{"compound": "PbTa5Ge6", "space_group": "Cmmm", "method": "r²SCAN", "mean density of states in a window of roughly ±0.4 eV centred on E_F [states/eV per atom]": 0.508}
{"compound": "triclinic AgCuGa2Te3Se", "space_group": "P1", "system": "P1 ordering, 50% unlike pairs", "method": "EV93", "calculated band-gap energy [eV]": 0.0}
{"compound": "tetragonal Nb2MoN3", "space_group": "I4/mmm", "method": "PET-OMat-S (machine-learned potential)", "V/N [A^3/atom]": 11}
{"compound": "rhombohedral TiB2", "space_group": "R-3m", "method": "r²SCAN", "density [g/cm³]": 4.111, "average nearest-neighbor distance [Å]": 1.921, "a-axis lattice constant [Å]": 3.022, "cell parameter along the c axis [Å]": 21.30, "average nearest-neighbor distance at the 10-coordinate Ti site [Å]": 2.371, "measured": "TiB2 (P6/mmm): density = 4.5 g/cm³ (pore-free)"}
{"compound": "monoclinic Ga4SbAs3", "space_group": "Cm", "system": "uniaxial strain ∥ [001]: +3%", "method": "r²SCAN", "V/N [A^3/atom]": 25}
{"compound": "rhombohedral BAl6As6Sb", "space_group": "R3m", "system": "fixed BAl6P6Sb cell", "method": "r²SCAN", "mean density of states in a window of roughly ±0.4 eV centred on E_F [states/eV per atom]": 0.055}
{"compound": "tetragonal SmRhP", "space_group": "I41md", "system": "fixed LaRhP cell", "method": "GGA-PBEsol", "average nearest-neighbor distance [Å]": 2.614, "average nearest-neighbor distance at the 12-coordinate Sm site [Å]": 3.132}
{"compound": "rhombohedral CsInCl3", "space_group": "R-3", "method": "SevenNet-l3i5 (machine-learned potential)", "V/N [A^3/atom]": 35}